Calculated properties

With OFR2, we obtain for La₂Rh₃Ge (space group R3̄m) a density of states N(E) averaged over approximately EF ± 0.4 eV of 0.529 states/eV per atom.

Calculations on ordered Mo₀.₅W₂.₅Si (space group P4̄m2) with DFT-HSE06 yield a density of states N(E) averaged over approximately EF ± 0.4 eV of 0.345 states/eV per atom, a Hill-averaged shear modulus GH of 157.2 GPa, a Young's modulus E in the Hill approximation of 401.7 GPa, a maximum phonon frequency at Γ (simulation cell) of 341.8 1/cm, an energy relative to the composition-weighted average of Mo₃Si and W₃Si in their Pm3̄n forms of -2.565 meV per atom and a ν (Hill average) of 0.278.

Calculations on a neutral scandium monovacancy (VSc) (next to 3 C) in Sc₈C₃Se₄O (space group R3̄m) (32-atom simulation cell) with DFT-r2SCAN yield a density of states N(E) averaged over approximately EF ± 0.4 eV of 0.162 states/eV per atom.

With AM05, we obtain for a neutral Ag vacancy (site 2 of 4) in Ag5Cu3 (space group Cm) (32-atom cell) a density of states N(E) averaged over approximately EF ± 0.4 eV of 0.285 states/eV per atom.

Calculations on nitrogen substituting for carbon (NC) (site 1 of 3) in Ge₇Si₄C₃ (space group Cm) (1-in-9 replacement) with DFT-r2SCAN yield a density of states N(E) averaged over approximately EF ± 0.4 eV of 0.087 states/eV per atom.

Calculations on neutral antisite iridium on the manganese sublattice (IrMn) in Hf₃MnIr₂ (space group P4/mmm) (24-atom simulation cell) with WC yield a density of states N(E) averaged over approximately EF ± 0.4 eV of 0.656 states/eV per atom.

With DFT-PBEsol, we obtain for a neutral nitrogen monovacancy (VN) (next to 2 Hf, 2 Nb and 2 Zr) in Hf₂ZrNbN₄ (space group P4/mmm) (32-atom simulation cell) a density of states N(E) averaged over approximately EF ± 0.4 eV of 0.349 states/eV per atom.

With DFT-r2SCAN, we obtain for a neutral Rh-on-Y antisite in YScRhNi (space group F-43m) (32-atom cell) a density of states N(E) averaged over approximately EF ± 0.4 eV of 0.614 states/eV per atom.

With r2SCAN+D3(BJ)-ATM, we obtain for neutral interstitial chlorine (Clᵢ) in ScHCl (space group R3̄m) (24-atom simulation cell) a density of states N(E) averaged over approximately EF ± 0.4 eV of 0.319 states/eV per atom.

With mBEEF, we obtain for W substituting for Ti (next to 1 Pd and 13 Ti) in Ti4Pd (space group I4/mmm) (1 in 20) a density of states N(E) averaged over approximately EF ± 0.4 eV of 1.096 states/eV per atom.

Calculations on CoPd2Ni4 (space group R3m) with DFT-r2SCAN yield a density of states N(E) averaged over approximately EF ± 0.4 eV of 0.992 states/eV per atom, a spin polarisation in the vicinity of the Fermi level of -69.93 % and a highest spin moment of any atom of 2.011 μ_B.

With v2-sregTM, we obtain for a neutral H interstitial in NbWMo2Se8 (space group Cm) (24-atom cell) a density of states N(E) averaged over approximately EF ± 0.4 eV of 0.346 states/eV per atom.